- monoclinic Ag6 Ga5 Zn1 (C2/m): PET-OMAD-S (machine-learned potential) shear modulus (Hill average) 19.88 GPa, Young's modulus (Hill average) 55.57 GPa, Poisson's ratio (Hill average) 0.398, longitudinal speed of sound in a polycrystal 3.598 km/s, transverse speed of sound in a polycrystal 1.483 km/s, elastic Debye temperature 197.3 K
- VTe2 (P-3m1), Zr substituting for V, 1 in 9: rVV10 lattice constant a 3.786 Å, lattice constant c 6.570 Å, mean distance from the doped site to its 6 nearest neighbours 2.877 Å, change in volume per atom 2.285 %
- rhombohedral Al4 Co1 Cu2 (R$\bar{3}$m): DFT (PBEsol) (remark: without LO-TO splitting) top optical phonon 349 cm-1
- (110)-oriented tetragonal Ge1 Si5 V1 W2 surface (I4mm), 6.8 Å film: DFT (PBEsol) work function 4.35 eV
- HgGeSe (P21/m), (100) surface, 15.7 Å film: DFT (PBEsol) surface energy 0.30 J/m2
- PdSn4 (C2/m), Sb substituting for Sn (site 3 of 3), 1 in 24: hybrid DFT (HSE06) density of states within about 0.4 eV of the Fermi level 0.403 states/eV per atom
- tetragonal As4 Cd2 Si1 Sn1 (I$\bar{4}$), gallium substituting for tin (GaSn), 1 in 4: hybrid DFT (HSE06) calculated widest gap near the Fermi level 0.907 eV, calculated gap between filled and empty levels 0.000 eV
- (010)-oriented orthorhombic Ga1 Se2 Y3 surface (Immm), 14.4 Å film: hybrid DFT (HSE06) work function 3.38 eV
- (11$\bar{2}$0)-oriented trigonal Co2 La6 Rh1 surface (P$\bar{3}$1m), 3.5 Å film: DFT (r2SCAN) density of states within about 0.2 eV of the Fermi level 1.219 states/eV per atom
- tetragonal Al1 N2 Ti1 (I$\bar{4}$2d), gallium substituting for aluminum (GaAl), 1 in 8: optB88-vdW (remark: doubtful: it includes the strain energy of another functional's geometry) substitution energy 2.26 eV
- triclinic Cd2 Hg2 S5 Te1 Zn2 (P1): Stillinger-Weber (force field) volume 24.6 Å³/atom
- CaPd3Ge2 (P63/mmc): DFT (r2SCAN) lattice constant a 4.343 Å, lattice constant c 13.15 Å
- (10$\bar{1}$0)-oriented hexagonal Al3 Ge2 Sc3 Zn1 surface (P$\bar{6}$2m), 17.6 Å film: DFT (r2SCAN) density of states within about 0.2 eV of the Fermi level 0.410 states/eV per atom
- rhombohedral Ag1 Pd2 Sn4 (R$\bar{3}$m), arsenic substituting for tin (AsSn) (10-fold site), 1 in 16: r2SCAN+SOC (remark: doubtful: it includes the strain energy of another functional's geometry) substitution energy 0.33 eV
- orthorhombic Cu1 Mg4 Se5 (Immm): revTPSS (remark: doubtful: it includes the strain energy of another functional's geometry) energy of formation -1.04 eV/atom
- Al2 Ni1 Pd6, (001)-cut slab, about 12 Å thick ({110} on the underlying tetragonal axes), with Mg for the outermost Al: DFT (PBEsol) mean distance to the nearest neighbour 2.521 Å, height between the outermost atoms 10.54 Å, distance from a replaced site to the nearest atom of the rest of the film 2.618 Å